{"formula": "Mo(110), with half a layer of O in threefold hollows (2×1)", "case": "surface Mo atom (bonded to 2 O and 10 Mo, and to C of the adsorbate; 1.0 Å below the adsorbate-free surface's top heavy atom) beside reacted Hf(MeCp)2Me(OMe) (split into C13H17HfO (on Mo and O) and CH3 (on Mo)), coverage 0.55 per nm²", "xc": "r2SCAN+rVV10", "remark": "other products may be lower", "Mo-O bond length (min) [Å]": 2.09, "longest Mo–O bond length [Å]": 2.17, "minimum Mo–Mo bond length [Å]": 2.57, "longest Mo–Mo bond [Å]": 3.21, "distance from surface Mo to the bonded C atom of the adsorbate [Å]": 2.46}